Within optB88-vdW, LaIrSn2 [Cmcm] (remark: doubtful: it includes the strain energy of another functional's geometry) is found to have a formation energy from the elements of -0.60 eV atom⁻¹.

Within DFT (r2SCAN), PbZnSe2 [P4/mmm] is found to have a formation energy from the elements of -0.42 eV atom⁻¹.

Within PET-OMat-S (machine-learned potential), Sr3Hf2S7 [I4/mmm] is found to have a formation energy from the elements of -1.78 eV atom⁻¹.

Within MS-B86bl, PdCuAsO [P4/nmm] (remark: doubtful: it includes the strain energy of another functional's geometry) is found to have a formation energy from the elements of -0.25 eV atom⁻¹.

La4Sc2O [I4/mmm] was studied in r²SCAN+D3(BJ)-ATM, where its formation energy from the elements equals -0.62 eV atom⁻¹.

Within DFT (PBEsol), Ti3ZrO [Pm-3m] is found to have a formation energy from the elements of -1.14 eV atom⁻¹.

Within SOGGA, Co2Ni3Al3 [P4/mmm] (remark: doubtful: it includes the strain energy of another functional's geometry) is found to have a formation energy from the elements of -0.40 eV atom⁻¹.

Li2MgSnS4 [Pc] was studied in DFT (r2SCAN), where its formation energy from the elements equals -1.24 eV atom⁻¹.

Rb4Mg2SnSi [Amm2] was studied in mBEEF, where its formation energy from the elements equals -0.07 eV atom⁻¹.

Within DFT-LDA, MoReS4 [Pmmn] (remark: doubtful: it includes the strain energy of another functional's geometry) is found to have a formation energy from the elements of -0.78 eV atom⁻¹.

Within SCAN, ZrCoGe2 [P4/nmm] is found to have a formation energy from the elements of -0.60 eV atom⁻¹.

Ni3Ge4 [R-3m] was studied in DFT (PBEsol), where its formation energy from the elements equals -0.28 eV atom⁻¹.

Mo3VSe4Te4 [Pm] was studied in rMS-RPBEl (remark: doubtful: it includes the strain energy of another functional's geometry), where its formation energy from the elements equals -0.42 eV atom⁻¹.

Pt4NiAl2Ge3 [Amm2] was studied in DFT (r2SCAN) (remark: doubtful: it includes the strain energy of another functional's geometry), where its formation energy from the elements equals -0.36 eV atom⁻¹.

Within LAK, TiCuB [R-3m] (remark: doubtful: it includes the strain energy of another functional's geometry) is found to have a formation energy from the elements of -0.42 eV atom⁻¹.

Within revTPSS, Mo3WTe2S2Se4 [Pm] (remark: doubtful: it includes the strain energy of another functional's geometry) is found to have a formation energy from the elements of -0.59 eV atom⁻¹.

Within vdW-DF2, Ga3AlPBi3 [Pmm2] (remark: doubtful: it includes the strain energy of another functional's geometry) is found to have a formation energy from the elements of -0.03 eV atom⁻¹.

InAl2Ga2N3As2 [Cm] was studied in DFT (r2SCAN), where its formation energy from the elements equals -0.53 eV atom⁻¹.

Lu3Ga2Al2N7 [R3m] was studied in DFT (r2SCAN), where its formation energy from the elements equals -1.19 eV atom⁻¹.

Within DFT (PBEsol), Au2InSn4 [R-3m] is found to have a formation energy from the elements of -0.12 eV atom⁻¹.

Bi2Au2Sn [P3m1] was studied in MACE-MPA-0 (machine-learned potential) (remark: doubtful: it relaxed to a cell whose proportions differ from the given one's by over 8%), where its formation energy from the elements equals -0.01 eV atom⁻¹.

Within hybrid DFT (HSE06), Cs2SnBrCl3I2 [Cm] is found to have a formation energy from the elements of -1.40 eV atom⁻¹.

MgSnCl6 [P312] was studied in WC, where its formation energy from the elements equals -1.26 eV atom⁻¹.

Within DFT (PBEsol), MnAuZn6 [P4/mmm] (spins ferromagnetic) is found to have a formation energy from the elements of -0.06 eV atom⁻¹.

Ca2N2S [C2/c] was studied in SevenNet-0 (machine-learned potential) (remark: doubtful), where its formation energy from the elements equals -1.19 eV atom⁻¹.

Fe3Pt2Pd5 [P4/mmm] was studied in WC (remark: doubtful: it includes the strain energy of another functional's geometry), where its formation energy from the elements equals -0.08 eV atom⁻¹.

Within WC, YNiCu [Pmma] (remark: doubtful: it includes the strain energy of another functional's geometry) is found to have a formation energy from the elements of -0.33 eV atom⁻¹.

Within r²SCAN+rVV10, GeAs2Te4 [R-3m] (R-3m-type order, 20% pairs of dissimilar atoms) is found to have a formation energy from the elements of -0.01 eV atom⁻¹.

Fe4CoRh [F-43m] was studied in DFT (PBEsol), where its formation energy from the elements equals 0.12 eV atom⁻¹.

In the lab, VO2 (II) shows a formation enthalpy of -721 kJ/mol (298 K). Within TPSS, VO2 [Pa-3] (remark: doubtful: it includes the strain energy of another functional's geometry) is found to have a formation energy from the elements of -2.16 eV atom⁻¹.

Within OFR2, CuAgZnBr4 [P1] (P1-type order, 67% pairs of dissimilar atoms) (remark: doubtful: it includes the strain energy of another functional's geometry) is found to have a formation energy from the elements of -0.70 eV atom⁻¹.

As measured, GeSb2Te4 (layered tetradymite-like, R-3m) has a formation enthalpy of -79.14 kJ/mol (298 K, silver-saturated, extrapolated from 455-505 K, EMF of galvanic cells). GeSb2Te4 [I-4m2] was studied in PET-OMAD-S (machine-learned potential), where its formation energy from the elements equals -0.01 eV atom⁻¹.